## gaseous Li(OiPr)
PBE0-D3(BJ) results
d_Li-O (central atom-ligand bond): 1.584 Å
central Li atomic charge from intrinsic atomic orbitals: 0.93 e
atoms-in-molecules (AIM) charge of the central Li atom: 0.91 e

## gaseous Li(OH)⁺, doublet, cation of: hydroxolithium
ωB97X-D3(BJ) results
d(Li–O): 1.900 Å